crystal & symmetry & system & functional & difference between the highest and lowest 1s XPS binding energies among oxygen sites (r2SCAN+U) [eV] \\
\hline
triclinic Mn₇FeO₁₆(NO₂) & P1 & element: O & r²SCAN+U, with a core hole & 6.90 \\